First-principles data

With r²SCAN+rVV10, we obtain for PuSe4TeTl2 [P2/m, monoclinic] a sizes of spin moments (with spin-orbit coupling, Pu) of 4.11 μB and a net spin moment (with spin-orbit coupling) of 4.05 μB per formula unit. With DFT (r2SCAN), we obtain for TiV4W3 [P4/mmm, tetragonal] a sizes of spin moments (with spin-orbit coupling, Ti) of 0.54 μB, a sizes of spin moments (with spin-orbit coupling, V) of 0.43 μB and a net spin moment (with spin-orbit coupling) of 2.26 μB per formula unit. Calculations on Ir4MnNb3 [Pmma, orthorhombic] with DFT (r2SCAN) yield a sizes of spin moments (with spin-orbit coupling, Mn) of 3.63 μB. With r²SCAN+rVV10, we obtain for AmAt2Se2 [P-1, triclinic] a sizes of spin moments (with spin-orbit coupling, Am) of 5.82 μB, a sizes of spin moments (with spin-orbit coupling, Se) of 0.14 μB and a sizes of spin moments (with spin-orbit coupling, At) of 0.12 μB.